Calculated properties

With ωB97X-V, we obtain for a ligand-exchange intermediate for W(CH3)3Br2(g) + Al(CH3)3(g) → W(CH3)4Br(g) + Al(CH3)2Br(g) (multiplicity 2, with the old bond retained and the new bond formed) an Al–Br separation for the bond created by the reaction of 2.39 Å and a Mayer bond order of the Al–Br bond formed in the reaction of 0.71.

With HSE06, we obtain for a complex of In incorporated on the Ga sublattice and Li incorporated on the Ga sublattice (InGa–LiGa) in wurtzite GaN (space group P63mc) (charge -1, spin 1/2, about Cs symmetry, nucleus: N with 3 Ga at 1.94 Å and 1 Li at 2.36 Å, with the most spin) a smallest-magnitude principal value of the ¹⁴N hyperfine tensor of -6.38 MHz, a principal component of A(¹⁴N) with the second-largest magnitude of -6.38 MHz, an A(¹⁴N) principal value (largest in magnitude) of 102 MHz and a core-polarization contribution to the ¹⁴N isotropic hyperfine coupling constant of -36.6 MHz.

Calculations on a C atom (bonded to 3 H and C; one of 3 alike) of intact adsorbed dicobalt hexacarbonyl tert-butylacetylene on clean cubic TaN(100) in a distorted geometry (areal coverage of 0.65 per square nanometer) with r2SCAN ΔSCF on r2SCAN+rVV10 geometries (remark: not checked against measurements; the thin slab distorts; the surface is metastable, as it has a lower form; a lower magnetic state wasn't used; partly dissociated, with a bond stretched by over 18%; the slab is probably too thin, so it may be 0.4 eV off; the hole is probably overscreened in this small cell; a charge-transfer final state, so the main line may lie higher) yield a core-level C 1s binding-energy shift (relative to C bonded to 3 H and C in gaseous CCTBA, after adding the adsorbate-free surface's work function) of -2.52 eV and a final-state (screening) part of the C 1s shift (relative to C bonded to 3 H and C in gaseous CCTBA, after adding the adsorbate-free surface's work function) of -1.20 eV.

With RPBE, we obtain for an As dangling bond backed by one As atom, one Ga atom and one In atom near the Al2O3 interface with the As-terminated (001) face of In0.5Ga0.5As (1.4 Å into the In0.5Ga0.5As from interface 2, the lower As-terminated (001) face of In0.5Ga0.5As against Al2O3, total charge 0, reaction: As-H + HCl → As-Cl + H2) (remark: one path at one site in one model; not checked against measurements) a ΔE of reaction, isolated reactants to isolated products of 0.56 eV.